According to rev-vdW-DF2, an antiparallel bilayer of PtSe2 in AbC AcB stacking (at -4% biaxial strain, sites lettered from the bottom, anions in capitals) (remark: not checked against measurements; sensitive to the choice of valence shells) has an interlayer distance between facing atomic planes of 2.966 Å.
At the optB86b-vdW level, parallel-stacked bilayer BN (Ab Bc registry) (-2% equibiaxial strain, bottom-up stacking notation, uppercase anions) (remark: not checked against measurements; sensitive to the choice of valence shells) shows an interlayer distance between facing atomic planes of 3.264 Å.
According to LDA, an untwisted (0°) bilayer of HfSe$_2$ atop ZrSe$_2$ with the stacking sequence AbC AbC (stacking sequence read from the bottom up, capital letters denote anions, lattice-matched by strain) (remark: not checked against measurements; rough, as the gap is nearly or fully closed) has an interlayer distance between facing atomic planes of 2.828 Å, an out-of-plane potential difference (top minus bottom, in vacuum) of 63.6 mV, an interlayer shear phonon frequency with the layers treated as rigid of 18.9 cm-1 and a layer-breathing mode (LBM) frequency for rigid layers of 35.5 cm-1.
According to optB86b-vdW, a bilayer of MoSSe (S-Mo-Se from the bottom) on MoSSe (Se-Mo-S from the bottom) in AbA BcB stacking (sites lettered from the bottom, anions in capitals) (remark: not checked against measurements; sensitive to the choice of valence shells) has an interlayer distance between facing atomic planes of 2.994 Å.
According to optB86b-vdW, a bilayer of GaSe-type In2SSe (Se-In-In-S from the bottom) on InSe in AbbA BaaB stacking (stacking sequence read from the bottom up, capital letters denote anions, lattice-matched by strain) (remark: not checked against measurements; sensitive to the choice of valence shells) has an interlayer distance between facing atomic planes of 3.081 Å.
According to LDA, monolayer PtSe$_2$ on monolayer HfS$_2$ in antiparallel AbC AcB stacking (stacking sequence read from the bottom up, capital letters denote anions, lattice-matched by strain) (remark: not checked against measurements) has an interlayer distance between facing atomic planes of 2.887 Å, an out-of-plane potential difference (top minus bottom, in vacuum) of -12.2 mV, an interlayer shear phonon frequency with the layers treated as rigid of 15.1 cm-1 and a layer-breathing mode (LBM) frequency for rigid layers of 31.2 cm-1.
At the r²SCAN+rVV10 level, a 180°-twisted SnSe$_2$ bilayer with AbC AcB stacking (under 2 GPa of vertical compressive stress, atomic planes lettered upward, capitals mark anions) (remark: not checked against measurements) shows an interlayer distance between facing atomic planes of 2.805 Å, an out-of-plane potential difference (top minus bottom, in vacuum) of 33.7 mV, an interlayer shear phonon frequency with the layers treated as rigid of 22.9 cm-1, a layer-breathing mode (LBM) frequency for rigid layers of 37.4 cm-1, a site-averaged interlayer electrostatic potential difference φ$_{upper}$ − φ$_{lower}$ of 36.4 mV and an electron transfer between the layers (positive when the upper layer gains electrons) of -1.01 ×10¹² cm⁻².
At the optB86b-vdW level, an untwisted (0°) bilayer of HfS$_2$ atop ZrS$_2$ with the stacking sequence AbC AbC (stacking sequence read from the bottom up, capital letters denote anions, lattice-matched by strain) (remark: not checked against measurements; sensitive to the choice of valence shells) shows an interlayer distance between facing atomic planes of 2.934 Å.
According to optB86b-vdW, an antiparallel bilayer of SnS2 in AbC AcB stacking (at -4% biaxial strain, sites lettered from the bottom, anions in capitals) (remark: not checked against measurements; sensitive to the choice of valence shells) has an interlayer distance between facing atomic planes of 3.032 Å.
At the optB86b-vdW level, a parallel bilayer of H-WTe2 on H-MoTe2 in AbA BcB stacking (sites lettered from the bottom, anions in capitals, strained to a common lattice) (remark: not checked against measurements; sensitive to the choice of valence shells) shows an interlayer distance between facing atomic planes of 3.464 Å.
According to rev-vdW-DF2, bilayer α-In$_2$Se$_3$ with AcBbA BcCaB stacking (tetrahedral sides facing each other) (stacking listed bottom to top, anions in uppercase) (remark: not checked against measurements; a layer's own planes slip at some shifts, so it may keep its form only by symmetry; sensitive to the choice of valence shells) has an interlayer distance between facing atomic planes of 3.038 Å.
At the LDA level, an antiparallel bilayer of HfSe2 in AbC AcB stacking (under a vertical pressure of 1 GPa, sites lettered from the bottom, anions in capitals) (remark: not checked against measurements) shows an interlayer distance between facing atomic planes of 2.864 Å, an out-of-plane potential difference (top minus bottom, in vacuum) of 122.7 mV, an interlayer shear phonon frequency with the layers treated as rigid of 14.2 cm-1, a layer-breathing mode (LBM) frequency for rigid layers of 35.0 cm-1 and a site-averaged interlayer electrostatic potential difference φ$_{upper}$ − φ$_{lower}$ of 100.5 mV.
At the r²SCAN+rVV10 level, a parallel bilayer of WSe2 in AbA BcB stacking (under a vertical pressure of 4 GPa, sites lettered from the bottom, anions in capitals) (remark: not checked against measurements) shows an interlayer distance between facing atomic planes of 2.922 Å, an out-of-plane potential difference (top minus bottom, in vacuum) of -94.7 mV, an interlayer shear phonon frequency with the layers treated as rigid of 22.0 cm-1, a layer-breathing mode (LBM) frequency for rigid layers of 39.9 cm-1, a VB1–VB2 splitting at K of 113 meV and a site-averaged interlayer electrostatic potential difference φ$_{upper}$ − φ$_{lower}$ of -91.9 mV.
At the r²SCAN+rVV10 level, a 180°-twisted PtS$_2$ bilayer with AbC AcB stacking (-4% equibiaxial strain, bottom-up stacking notation, uppercase anions) (remark: not checked against measurements) shows an interlayer distance between facing atomic planes of 3.054 Å, an out-of-plane potential difference (top minus bottom, in vacuum) of 77.6 mV, an interlayer shear phonon frequency with the layers treated as rigid of 16.9 cm-1, a layer-breathing mode (LBM) frequency for rigid layers of 27.0 cm-1, a site-averaged interlayer electrostatic potential difference φ$_{upper}$ − φ$_{lower}$ of 71.7 mV and an electron transfer between the layers (positive when the upper layer gains electrons) of -2.35 ×10¹² cm⁻².
At the r²SCAN+rVV10 level, an antiparallel bilayer of PtSe2 on ZrS2 in AbC AcB stacking (sites lettered from the bottom, anions in capitals, strained to a common lattice) (remark: not checked against measurements) shows an interlayer distance between facing atomic planes of 3.071 Å, an out-of-plane potential difference (top minus bottom, in vacuum) of 14.3 mV, an interlayer shear phonon frequency with the layers treated as rigid of 16.7 cm-1, a layer-breathing mode (LBM) frequency for rigid layers of 33.4 cm-1 and an electron transfer between the layers (positive when the upper layer gains electrons) of -0.90 ×10¹² cm⁻².
At the rev-vdW-DF2 level, an antiparallel bilayer of MoS2 in AbA BaB stacking (sites lettered from the bottom, anions in capitals) (remark: not checked against measurements; sensitive to the choice of valence shells) shows an interlayer distance between facing atomic planes of 3.049 Å.
According to LDA, a Janus MoSSe monolayer (S-Mo-Se, Se facing up) on a single MoSe$_2$ layer in AbA BcB registry (stacking sequence read from the bottom up, capital letters denote anions, lattice-matched by strain) (remark: not checked against measurements) has an interlayer distance between facing atomic planes of 2.904 Å, an out-of-plane potential difference (top minus bottom, in vacuum) of 490.5 mV, an interlayer shear phonon frequency with the layers treated as rigid of 23.4 cm-1 and a layer-breathing mode (LBM) frequency for rigid layers of 33.4 cm-1.
According to LDA, the In$_2$S$_3$/In$_2$S$_3$ bilayer with α-In$_2$Se$_3$-type layers, octahedral sides outward and stacking sequence AcBbA BcCaB (stacking listed bottom to top, anions in uppercase) (remark: not checked against measurements; a layer's own planes slip at some shifts, so it may keep its form only by symmetry) has an interlayer distance between facing atomic planes of 2.815 Å, an out-of-plane potential difference (top minus bottom, in vacuum) of 9.2 mV, an interlayer shear phonon frequency with the layers treated as rigid of 16.0 cm-1, a layer-breathing mode (LBM) frequency for rigid layers of 26.7 cm-1 and a site-averaged interlayer electrostatic potential difference φ$_{upper}$ − φ$_{lower}$ of 8.0 mV.
At the r²SCAN+rVV10 level, an antiparallel bilayer of HfS2 in AbC AcB stacking (at -2% biaxial strain, sites lettered from the bottom, anions in capitals) (remark: not checked against measurements) shows an interlayer distance between facing atomic planes of 3.092 Å, an out-of-plane potential difference (top minus bottom, in vacuum) of 48.6 mV, an interlayer shear phonon frequency with the layers treated as rigid of 13.3 cm-1, a layer-breathing mode (LBM) frequency for rigid layers of 30.7 cm-1, a site-averaged interlayer electrostatic potential difference φ$_{upper}$ − φ$_{lower}$ of 39.9 mV and an electron transfer between the layers (positive when the upper layer gains electrons) of -1.14 ×10¹² cm⁻².
According to rev-vdW-DF2, a parallel bilayer of ZrSe2 in AbC AbC stacking (sites lettered from the bottom, anions in capitals) (remark: not checked against measurements; sensitive to the choice of valence shells) has an interlayer distance between facing atomic planes of 2.963 Å.
At the r²SCAN+rVV10 level, an antiparallel bilayer of SnSe2 on GaSe in AbbA BaC stacking (sites lettered from the bottom, anions in capitals, strained to a common lattice) (remark: not checked against measurements) shows an interlayer distance between facing atomic planes of 3.249 Å, an out-of-plane potential difference (top minus bottom, in vacuum) of -59.3 mV, an interlayer shear phonon frequency with the layers treated as rigid of 13.4 cm-1, a layer-breathing mode (LBM) frequency for rigid layers of 25.5 cm-1 and an electron transfer between the layers (positive when the upper layer gains electrons) of 1.95 ×10¹² cm⁻².
According to r²SCAN+rVV10, the Ga$_2$Se$_3$/Ga$_2$Se$_3$ bilayer with α-In$_2$Se$_3$-type layers, octahedral sides outward and stacking sequence AcBbA BcCaB (stacking listed bottom to top, anions in uppercase) (remark: not checked against measurements) has an interlayer distance between facing atomic planes of 3.297 Å, an out-of-plane potential difference (top minus bottom, in vacuum) of -16.0 mV, an interlayer shear phonon frequency with the layers treated as rigid of 12.0 cm-1, a layer-breathing mode (LBM) frequency for rigid layers of 22.2 cm-1, a site-averaged interlayer electrostatic potential difference φ$_{upper}$ − φ$_{lower}$ of -17.3 mV and an electron transfer between the layers (positive when the upper layer gains electrons) of 0.62 ×10¹² cm⁻².
According to rev-vdW-DF2, a Janus H-MoSTe monolayer (S-Mo-Te, Te facing up) on a single MoSe$_2$ layer in AbA BaB registry (stacking sequence read from the bottom up, capital letters denote anions, lattice-matched by strain) (remark: not checked against measurements; sensitive to the choice of valence shells) has an interlayer distance between facing atomic planes of 3.080 Å.
According to LDA, a parallel bilayer of WS2 in AbA BcB stacking (at +4% biaxial strain, sites lettered from the bottom, anions in capitals) (remark: not checked against measurements) has an interlayer distance between facing atomic planes of 2.871 Å, an out-of-plane potential difference (top minus bottom, in vacuum) of -98.2 mV, an interlayer shear phonon frequency with the layers treated as rigid of 20.4 cm-1, a layer-breathing mode (LBM) frequency for rigid layers of 31.4 cm-1, a VB1–VB2 splitting at K of 112 meV and a site-averaged interlayer electrostatic potential difference φ$_{upper}$ − φ$_{lower}$ of -98.4 mV.
At the r²SCAN+rVV10 level, a MoSSe-on-WSe$_2$ heterobilayer in AbA BaB registry (S-Mo-Se with S at the interface) (stacking sequence read from the bottom up, capital letters denote anions, lattice-matched by strain) (remark: not checked against measurements) shows an interlayer distance between facing atomic planes of 3.178 Å, an out-of-plane potential difference (top minus bottom, in vacuum) of 621.1 mV, an interlayer shear phonon frequency with the layers treated as rigid of 16.8 cm-1, a layer-breathing mode (LBM) frequency for rigid layers of 30.1 cm-1 and an electron transfer between the layers (positive when the upper layer gains electrons) of 3.39 ×10¹² cm⁻².
According to optB86b-vdW, a parallel bilayer of GaSe-type AlS on H-MoTe2 in AbA BccB stacking (stacking sequence read from the bottom up, capital letters denote anions, lattice-matched by strain) (remark: not checked against measurements; sensitive to the choice of valence shells) has an interlayer distance between facing atomic planes of 3.339 Å.
At the r²SCAN+rVV10 level, bilayer H-MoTe$_2$ with 3R-type AbA BcB stacking (-2% equibiaxial strain, bottom-up stacking notation, uppercase anions) (remark: not checked against measurements) shows an interlayer distance between facing atomic planes of 3.619 Å, an out-of-plane potential difference (top minus bottom, in vacuum) of -41.9 mV, an interlayer shear phonon frequency with the layers treated as rigid of 13.8 cm-1, a layer-breathing mode (LBM) frequency for rigid layers of 23.1 cm-1, a VB1–VB2 splitting at K of 48 meV and a site-averaged interlayer electrostatic potential difference φ$_{upper}$ − φ$_{lower}$ of -39.3 mV.
According to r²SCAN+rVV10, a bilayer of WSSe (Se-W-S from the bottom) on MoSSe (S-Mo-Se from the bottom) in AbA BcB stacking (stacking sequence read from the bottom up, capital letters denote anions, lattice-matched by strain) (remark: not checked against measurements) has an interlayer distance between facing atomic planes of 3.327 Å, an out-of-plane potential difference (top minus bottom, in vacuum) of 19.6 mV, an interlayer shear phonon frequency with the layers treated as rigid of 15.6 cm-1, a layer-breathing mode (LBM) frequency for rigid layers of 28.4 cm-1 and an electron transfer between the layers (positive when the upper layer gains electrons) of 0.14 ×10¹² cm⁻².